First-principles data

Ti$_{2}$Pt$_{2}$GaSb in I-42d by PET-OMat-S (machine-learned potential) → second-order elastic constant C$_{44}$ 66.40 GPa, polycrystalline Poisson's ratio ν (Hill average) 0.327, longitudinal wave velocity of the polycrystalline aggregate 4.612 km s⁻¹, speed of sound (shear waves, polycrystal) 2.341 km s⁻¹, Debye characteristic temperature from elastic data 292.1 K
Lu2Zr2Ag in I4/mmm by SevenNet-0 (machine-learned potential) (remark: doubtful: it relaxed to a cell whose proportions differ from the given one's by over 8%) → second-order elastic constant C$_{44}$ 15.09 GPa, polycrystalline Poisson's ratio ν (Hill average) 0.422, longitudinal wave velocity of the polycrystalline aggregate 2.894 km s⁻¹, speed of sound (shear waves, polycrystal) 1.065 km s⁻¹, Debye characteristic temperature from elastic data 123.5 K
Mg$_{2}$Hg$_{4}$Se$_{5}$Te in P3m1 by PET-OMat-S (machine-learned potential) → second-order elastic constant C$_{44}$ 12.45 GPa, polycrystalline Poisson's ratio ν (Hill average) 0.343, longitudinal wave velocity of the polycrystalline aggregate 3.062 km s⁻¹, speed of sound (shear waves, polycrystal) 1.497 km s⁻¹, Debye characteristic temperature from elastic data 160.2 K
Rb$_{4}$HgP$_{2}$ in R-3m by PET-OMAD-S (machine-learned potential) → second-order elastic constant C$_{44}$ 4.25 GPa, polycrystalline Poisson's ratio ν (Hill average) 0.311, longitudinal wave velocity of the polycrystalline aggregate 2.580 km s⁻¹, speed of sound (shear waves, polycrystal) 1.351 km s⁻¹, Debye characteristic temperature from elastic data 132.9 K
Na$_{5}$CuO$_{2}$Te in P4/mmm by PET-MAD-S 1.6 (machine-learned potential) → second-order elastic constant C$_{44}$ 11.12 GPa, polycrystalline Poisson's ratio ν (Hill average) 0.278, longitudinal wave velocity of the polycrystalline aggregate 4.303 km s⁻¹, speed of sound (shear waves, polycrystal) 2.387 km s⁻¹, Debye characteristic temperature from elastic data 290.6 K
In$_{2}$Al$_{3}$P$_{3}$As$_{2}$ in R3m by PET-OMAD-S (machine-learned potential) → second-order elastic constant C$_{44}$ 28.56 GPa, polycrystalline Poisson's ratio ν (Hill average) 0.293, H$_{V}$ (empirical estimate) 5.014 GPa, longitudinal wave velocity of the polycrystalline aggregate 5.365 km s⁻¹, speed of sound (shear waves, polycrystal) 2.904 km s⁻¹, Debye characteristic temperature from elastic data 337.6 K
zircon-type YAsO$_{4}$ by PET-OMAD-S (machine-learned potential) → second-order elastic constant C$_{44}$ 60.71 GPa, maximum phonon frequency at Γ (simulation cell) 851.0 cm-1, polycrystalline Poisson's ratio ν (Hill average) 0.313, longitudinal wave velocity of the polycrystalline aggregate 6.604 km s⁻¹, speed of sound (shear waves, polycrystal) 3.444 km s⁻¹, Debye characteristic temperature from elastic data 485.4 K
CaCuAl in P-62m by PET-OMat-S (machine-learned potential) → second-order elastic constant C$_{44}$ 40.40 GPa, polycrystalline Poisson's ratio ν (Hill average) 0.272, longitudinal wave velocity of the polycrystalline aggregate 5.133 km s⁻¹, speed of sound (shear waves, polycrystal) 2.873 km s⁻¹, Debye characteristic temperature from elastic data 350.5 K
InGa$_{3}$N$_{3}$As in P3m1 by GGA-PBEsol → second-order elastic constant C$_{44}$ 47.25 GPa, polycrystalline Poisson's ratio ν (Hill average) 0.309, H$_{V}$ (empirical estimate) 7.996 GPa, longitudinal wave velocity of the polycrystalline aggregate 5.580 km s⁻¹, speed of sound (shear waves, polycrystal) 2.931 km s⁻¹, Debye characteristic temperature from elastic data 397.0 K
Au6Ag in P4/mmm by SevenNet-l3i5 (machine-learned potential) → second-order elastic constant C$_{44}$ 27.13 GPa, polycrystalline Poisson's ratio ν (Hill average) 0.420, longitudinal wave velocity of the polycrystalline aggregate 2.981 km s⁻¹, speed of sound (shear waves, polycrystal) 1.110 km s⁻¹, Debye characteristic temperature from elastic data 139.0 K
TiCuAl$_{3}$ in P3m1 by PET-MAD-S 1.6 (machine-learned potential) → second-order elastic constant C$_{44}$ 61.70 GPa, polycrystalline Poisson's ratio ν (Hill average) 0.258, longitudinal wave velocity of the polycrystalline aggregate 6.861 km s⁻¹, speed of sound (shear waves, polycrystal) 3.921 km s⁻¹, Debye characteristic temperature from elastic data 511.8 K
V$_{2}$CGe in R3m by SevenNet-0 (machine-learned potential) → second-order elastic constant C$_{44}$ 60.60 GPa, polycrystalline Poisson's ratio ν (Hill average) 0.387, longitudinal wave velocity of the polycrystalline aggregate 6.163 km s⁻¹, speed of sound (shear waves, polycrystal) 2.648 km s⁻¹, Debye characteristic temperature from elastic data 389.3 K